{"formula": "SnPbSi₂O₈", "sg": "Imm2", "xc": "LDA", "calculated band gap [eV]": 1.3}
{"formula": "NbPt₃S₆Se₂", "sg": "P2/m", "case": "-1% isotropic strain within the (100) plane", "xc": "optB88-vdW", "volume [Å³/atom]": 20}
{"formula": "Ta₂O₅ (tantalum pentoxide)", "sg": "C2/m", "case": "C2 starting geometry", "xc": "MACE-MPA-0+D3(BJ) (machine-learned potential)", "energy relative to the C2/m structure [meV/atom]": 0.00}
{"formula": "ZrTa2NbN4", "sg": "Cmmm", "case": "at 3 GPa", "xc": "MACE-MPA-0 (machine-learned potential)", "volume [Å³/atom]": 11}
{"formula": "CoNi3Ge2Si2", "sg": "Pm", "case": "-2.25% biaxial strain in the (001) plane, other dimensions held", "xc": "LDA", "calculated band gap [eV]": 0.0}
{"formula": "HfSnSe4", "sg": "Cmmm", "xc": "PET-OMAD-S (machine-learned potential)", "energy of formation [eV/atom]": -0.7}
{"formula": "MgCd2Zn3O6", "sg": "Cm", "case": "+1.2% biaxial strain in the (100) plane", "xc": "r²SCAN", "longest distance from Cd to its first shell of neighbours [Å]": 2.217, "strain normal to the (100) plane [%]": -1.490}
{"formula": "B2 nickel monosilicide", "sg": "Pm3̄m", "xc": "PBEsol", "energy of formation [eV/atom]": -0.4, "experimental value": "NiSi (Pnma): formation enthalpy = -20.6 kcal/mol, or -0.447 eV/atom (298 K)"}
{"formula": "In3Al2As5", "sg": "R3m", "case": "+1% biaxial strain in the (0001) plane", "xc": "r²SCAN", "lattice constant a [Å]": 4.236, "lattice constant c [Å]": 51.24, "density [g/cm³]": 4.836, "mean distance to the nearest neighbour [Å]": 2.547, "shortest distance from As to its first shell of neighbours [Å]": 2.448, "longest distance from As to its first shell of neighbours [Å]": 2.653}
{"formula": "In2BSbAs2", "sg": "Imm2", "case": "-1.5% biaxial strain in the (001) plane", "xc": "PET-OMAD-S (machine-learned potential)", "volume [Å³/atom]": 24}
{"formula": "Sb2SeTe2", "case": "sheet, -1.5% biaxial strain in its plane", "xc": "PBEsol", "mean distance to the nearest neighbour [Å]": 2.923, "height between the outermost atoms [Å]": 7.334, "shortest distance from Se to its first shell of neighbours [Å]": 2.790, "longest distance from Se to its first shell of neighbours [Å]": 2.790}
{"formula": "TaCoSi₂", "sg": "Pmmm", "xc": "r²SCAN", "density of states within about 0.2 eV of the Fermi level [states/eV per atom]": 0.632, "mean Fermi velocity [10⁵ m/s]": 3.403}